Computed values

LiPF6 (R-3), Ge substituting for P, under +3% of biaxial strain in the (0001) plane (on the ordered crystal's own axes), 1 in 4; PET-OMat-S (machine-learned potential); energy of substitution 3.48 eV
CoFe intermetallic (#187), (11-20) face, 6.1 Å film; r²SCAN (remark: doubtful); surface formation energy 3.71 J m⁻²
HfCoNiSi2 (hafnium cobalt nickel silicide) (#119); GGA-PBEsol; mean density of states in a window of roughly ±0.2 eV centred on EF 0.705 states/eV per atom; DOS spin polarization near EF 5.27 %; highest spin magnetic moment among all atomic sites 0.253 μ_B
hafnium oxide (#137), N dopant on an O site, 1 in 16; r²SCAN (remark: doubtful); highest spin magnetic moment among all atomic sites 0.497 μ_B
niobium carbide (#194); r²SCAN; mean density of states in a window of roughly ±0.4 eV centred on EF 0.450 states/eV per atom
wurtzite ZnSe (P63mc), (10-10) surface, 10.5 Å film; revPBE+D3(BJ) (remark: doubtful: it includes the strain energy of another functional's geometry); surface formation energy 0.58 J m⁻² [experiment: ZnSe (F-43m): surface energy = 0.6 J/m² ((110) face, fracture energy, fracture experiments)]
hexagonal rhenium diboride, Al dopant on a B site, 1 in 16; PET-OMat-S (machine-learned potential); energy of substitution 3.30 eV
Zn2SSe (P3m1), neutral S vacancy (site 1 of 3), 48-atom cell; GGA-PBEsol; average outward displacement of the defect's nearest neighbors -0.231 angstrom; largest displacement of a host atom 0.732 angstrom